DFT results

Q: What does HSE06-D3(BJ)//r2SCAN+rVV10 give for the reaction In-O-H* + SiCl4 → In-O-SiCl3* + HCl (next cycle's ligand exchange; following O-H* + InMe3 → O-InMe2* + CH4 and then O-InMe2* + H2O → O-InMe(OH)* + CH4 and then O-InMe(OH)* + H2O → O-In(OH)2* + CH4; the grafted In is bonded to one O and one OH of the surface) on α-cristobalite SiO2(101) with a single-silanol density of 4.9 nm⁻² (1.63 nm² cell) (remark: r2SCAN+rVV10 missed its lab check on barriers; a lower path may exist; other bonds change too; the starting surface has a lower form)?
A: The activation barrier from an intermediate is 1.22 eV, the TS energy relative to isolated reactants is -0.15 eV and the reverse barrier from an intermediate is 1.32 eV.